First-principles data

InGa5AlSb7 in Cm, neutral missing Sb atom (site 7 of 7), simulation box of 28 atoms
functional: r2SCAN meta-GGA
theoretical electronic gap between occupied and empty levels: 0.000 eV

WRhNi4 in F-43m
functional: r2SCAN meta-GGA
DOS within ~0.4 eV of EF: 0.998 states/eV per atom

Nb4NiP(101) in P4/mcc, 3.8 Å slab
functional: r2SCAN meta-GGA
mean nearest-neighbour (NN) spacing: 2.498 Å
slab thickness d between the centres of the outermost atoms: 2.657 Å
minimum nearest-neighbour distance: 2.379 Å

BaPdInGa in R3m
functional: GGA-PBEsol
average volume per atom: 26.1 Å^3/atom

Y8BTe4Se3 in R-3m, I substituting for Te (site 1 of 2), 1 in 8
functional: GGA-PBEsol
DOS within ~0.4 eV of EF: 0.375 states/eV per atom

EuAu2Ge2 in I4/mmm
functional: GGA-PBEsol
ΔEf: -0.57 eV atom⁻¹

BaLaAu4, (11-20)-cut slab, thickness ≈ 7 Å, indices referred to the ordered cell
functional: HSE06 hybrid DFT
theoretical electronic band gap: 0.00 eV

Y2Fe2CSn2 in C2/m, Mn dopant on a Fe site, 1 in every 8 substituted
functional: GGA-PBEsol
lattice parameter along the a axis: 11.06 Å
b: 4.063 Å
c-axis length: 7.088 Å
avg. dopant–NN distance: 1.762 Å
per-atom volume change ΔV/V0: 0.249 %

Ta8W in I4/mmm, neutral O interstitial, 27-atom cell
functional: GGA-PBEsol
DOS within ~0.4 eV of EF: 0.990 states/eV per atom

BaAgSbSe3 in P21/m
functional: MACE-MPA-0 (machine-learned potential)
B0: 31 GPa

ordered Hf0.25Ti1.75N(010) in Imm2, 6.9 Å slab
functional: r2SCAN meta-GGA
theoretical electronic band gap: 0.00 eV

ordered Mg0.2Zn0.8O in Immm, Ni dopant on a Zn site (site 2 of 2), 1 in every 20 substituted
functional: WC
net magnetic moment of the simulation cell (spin only): 2 μ_B
max. atomic spin moment ms: 1.529 μ_B

tribarium tungstate in R-3
functional: GGA-PBEsol
remark: doubtful
directional harmonic mean hole mass ⟨1/mh*⟩⁻¹: 3.902 m0

D019 Ti3In in P63/mmc
functional: r2SCAN meta-GGA
remark: doubtful: the average over energy may be far from the value at the Fermi level itself, and can even change the other way
DOS within ~0.4 eV of EF: 1.124 states/eV per atom

MgZr3N4 in I4/mmm, (100) surface, 9.0 Å film
functional: GGA-PBEsol
surface energy γ: 1.46 J/m2

GeAs2Te4 in Cm
functional: r²SCAN+rVV10
lattice parameter along the a axis: 7.081 Å
b: 4.076 Å
c-axis length: 13.77 Å
ρ_calc: 6.212 g/cm^3
mean nearest-neighbour (NN) spacing: 2.836 Å
mean separation ⟨d⟩ between germanium and its 3 closest neighbors: 2.778 Å
experiment: GeAs2Te4 (trigonal, R-3m): density 6.26 g/cm³ (X-ray density)